LAK on r²SCAN geometries predicts that an In atom (bonded to 5 O; to 6 O without the defect; 3.55 Å from the defect) at an O vacancy holding two H (charge 0; as two H on metals; the missing O was bonded to 2 Ga and 1 Zn; nearest metals Ga at 1.7 Å, Ga at 1.9 Å, Zn at 3.4 Å, In at 3.9 Å and Ga at 4.1 Å) in low-density amorphous InGaZnO4 (5.24 g/cm³) (remark: such values missed their lab check, which had only other elements; a learned potential made the glass; the sign means little, as η is near 1) has a quadrupole coupling constant C_Q of ¹¹⁵In of -204 MHz.